Simulation summary

| Compound | Symmetry | Functional | Result |
|---|---|---|---|
| MgCd₂S₃ | Imm2 | DFT-r2SCAN | electron Frohlich coupling 0.724; electron polaron binding 29 meV; electron polaron mass 0.24 m_e; hole Frohlich coupling 1.51; hole polaron binding 60 meV; mean longitudinal polar phonon 39 meV |
| cadmium silicon phosphide | I-42d | DFT-r2SCAN | electron Frohlich coupling 0.243; electron polaron binding 10 meV; electron polaron mass 0.36 m_e; hole Frohlich coupling 0.244; hole polaron binding 10 meV; hole polaron mass 0.34 m_e |
| ScSe₂ | C2/m | DFT-r2SCAN | electron Frohlich coupling 0.825; electron polaron binding 28 meV; electron polaron mass 0.58 m_e; hole Frohlich coupling 0.797; hole polaron binding 27 meV; hole polaron mass 0.50 m_e |
| In4P6N12S | Cm | DFT-r2SCAN | electron Frohlich coupling 2.16; electron polaron binding 123 meV; electron polaron mass 2.0 m_e; hole Frohlich coupling 2.40; hole polaron binding 138 meV; hole polaron mass 2.6 m_e |